First-principles data

crystal, symmetry, method, highest magnetic moment on any atom [μB], Js [T], energy change from FM to the most stable non-FM ordering [meV per magnetic atom]
TlMn2F5, Cmmm, r2SCAN+U, 4.21, 0.00, -20